Simulation summary

Al3NiPt2Hf3 (P31m, #157) | DFT (r2SCAN) | density of states within about 0.4 eV of the Fermi level 0.325 states/eV per atom
Nb3S4 (P63/m, #176), aluminum incorporated on the niobium sublattice (AlNb), 1 out of 12 | hybrid DFT (HSE06) | density of states within about 0.4 eV of the Fermi level 0.146 states/eV per atom